Within DFT (LDA), Ba-doped SrTiO$_3$ perovskite (4 Ba replacing Sr per 8 f.u.) (one quasi-random cell, (001) film clamped to the lattice of SrRuO3, space group P42mc, pseudocubic axes a ≤ b) (remark: the same calculation in PBEsol on the r2SCAN+rVV10 structure missed its lab check; for one orientation of the dopants) is found to have an optical dielectric constant ε$_{opt}$ (E ∥ a) of 6.43, an electronic dielectric constant ε$_∞$ along b of 6.43 and a c-axis electronic dielectric constant of 5.95.
hexagonal ZnO (P63mc) with Hf substituting for 2.78% of the Zn atoms (1.2×10²¹ cm⁻³) (periodic charge-neutral doping, pristine r2SCAN lattice constants, SOC not included) was studied in LAK on r2SCAN geometries (remark: not checked against measurements), where its E$_F$ − E$_{CBM}$ of the pure host at equal electron concentration with a homogeneous compensating background charge equals 1.653 eV.
Within BEEF-vdW on rescaled rev-vdW-DF2 geometries, a single copper atom substituted into the molybdenum lattice 2.1 Å beneath the (110) face (remark: the same calculation in rev-vdW-DF2 missed its lab check on pure metals) is found to have a Cu_Mo defect formation energy with chemical potentials from solid Cu and solid Mo of 1.13 eV and a seg. energy (ref. like site at depth 4.4 Å, negative favors this site) of 0.04 eV.
Within DFT-PBEsol, Co bulk diffusion in Nb (bcc) (remark: the same calculation in r2SCAN missed its lab check) is found to have an energy of Co in the substitutional position above its ground-state configuration there of 0.00 eV and a relative stability of the Co interstitial/interstitialcy (energy above the lowest-energy Co state there) of 2.20 eV.